Simulation summary

1. Al<sub>6</sub>PAs<sub>5</sub> (P-4m2), point defect v<sub>As</sub> (q = 0) (site 1 of 3), 48-atom cell: HSE06 theoretical E<sub>LUMO</sub> − E<sub>HOMO</sub> 0.000 eV, largest local magnetic moment (spin contribution) 0.053 μB
2. boron arsenide, (110)-oriented slab, about 12 Å thick: HSE06 theoretical bandgap 0.9 eV